PBEsol + defect scattering theory run on CoSi in P213, added Si atom, having taken the site of one Co, which it pushed off (remark: not checked against measurements; only the initial slope, as a whole at.% may add far less; may not be converged with the cell's size; less reliable, as a host atom has left its site) finished: dρ_0/dc (c → 0) = 1520 μΩ cm per at.%
RPBE + defect scattering theory run on hexagonal Al₅W in P6₃22, hexagonal, defect pair of a nitrogen interstitial and an aluminum vacancy (Nᵢ–V_{Al}), Al vacancy at the 6g site (remark: not checked against measurements; only the initial slope, as a whole at.% may add far less; may not be converged with the cell's size; probably only metastable against splitting into two defects) finished: isotropic average of the dilute-limit defect resistivity per at.% = 30.0 μΩ cm per at.%
RPBE + defect scattering theory run on trigonal Cu₂Al₃ in P3̄m1, trigonal, Cl at a vacancy of Cu near Cu on Al's site, substituting one 2d Al atom (remark: not checked against measurements) finished: isotropic average of the dilute-limit defect resistivity per at.% = 25.7 μΩ cm per at.%
LAK + defect scattering theory run on tetragonal CuAl₂ in I4/mcm, tetragonal, defect pair of a fluorine interstitial and a copper vacancy (Fᵢ–V_{Cu}), in a hole beside the vacant site (remark: not checked against measurements; another form has nearly the same energy) finished: isotropic average of the dilute-limit defect resistivity per at.% = 7.87 μΩ cm per at.%
PBEsol + defect scattering theory run on monoclinic AuAl in P2₁/m, monoclinic, rearranged defect that replaces one Al with Cl, unit cell angle β = 92° (remark: not checked against measurements; less reliable, as a host atom has left its site) finished: isotropic average of the dilute-limit defect resistivity per at.% = 28.5 μΩ cm per at.%
RPBE + defect scattering theory run on orthorhombic RhSi in Pnma, orthorhombic, one extra Cl atom, Si-site kick-out, with the displaced Si kept in the cell (remark: not checked against measurements; only the initial slope, as a whole at.% may add far less; less reliable, as a host atom has left its site; may depend on the cell's size) finished: isotropic average of the dilute-limit defect resistivity per at.% = 254 μΩ cm per at.%
PBEsol + defect scattering theory run on PtSi in Pnma, off-center Cl on Pt's site (remark: not checked against measurements; the crystal distorts easily, so it may depend on the cell; another form may be the real one) finished: isotropic average of the dilute-limit defect resistivity per at.% = 63.3 μΩ cm per at.%, Δρ_0,a/c in the dilute limit = 62.7 μΩ cm per at.%, residual resistivity increase per at.% of defects along [010], dilute limit = 58.7 μΩ cm per at.%, c-axis residual resistivity per atomic percent in the dilute limit = 68.3 μΩ cm per at.%
r2SCAN + defect scattering theory run on Cu3Al in Pmmn, interstitial O next to a vacancy of Cu, vacancy on the 4e Cu site, with the a axis shorter than b (remark: not checked against measurements) finished: isotropic average of the dilute-limit defect resistivity per at.% = 12.9 μΩ cm per at.%, Δρ_0,a/c in the dilute limit = 10.0 μΩ cm per at.%, residual resistivity increase per at.% of defects along [010], dilute limit = 15.1 μΩ cm per at.%, c-axis residual resistivity per atomic percent in the dilute limit = 13.4 μΩ cm per at.%
PBEsol + defect scattering theory run on cubic Zr₃Al in Pm3̄m, cubic, defect pair of an oxygen interstitial and a zirconium vacancy (Oᵢ–V_{Zr}) (remark: not checked against measurements) finished: dρ_0/dc (c → 0) = 44.5 μΩ cm per at.%
r2SCAN + defect scattering theory run on cubic NiAl in Pm3̄m, cubic, reconfigured defect derived from H substituting for Al (remark: not checked against measurements; a host atom left its site as it relaxed; another form has nearly the same energy) finished: dρ_0/dc (c → 0) = 8.53 μΩ cm per at.%
LAK + defect scattering theory run on cubic CoSi₂ in Fm3̄m, cubic, one extra Ar atom, Co-site kick-out, with the displaced Co kept in the cell (remark: not checked against measurements; less reliable, as a host atom has left its site; probably only metastable against splitting into two defects) finished: dρ_0/dc (c → 0) = 25.8 μΩ cm per at.%
PBEsol + defect scattering theory run on Ti5Si3 in P63/mcm, N at a vacancy of Si near Si on Ti's site, replacing one 4d Ti atom (remark: not checked against measurements; only the initial slope, as a whole at.% may add far less; probably only metastable against splitting into two defects) finished: isotropic average of the dilute-limit defect resistivity per at.% = 108 μΩ cm per at.%